First-principles data

Calculations on Be₄Te₃Se [P-43m, #215] (temperature: 300, carriers: electrons, doping: 19) with r2SCAN meta-GGA yield a best-to-worst-axis S²σ ratio at 300 K from AMSET, at the electron concentration that maximizes the best-axis S²σ of 1.0, a maximum n-type thermoelectric figure of merit at 300 K for an assumed κL of 0.31, a conduction-band deformation potential of 1.9 eV and an electronic relative permittivity εel provided to AMSET of 6.6.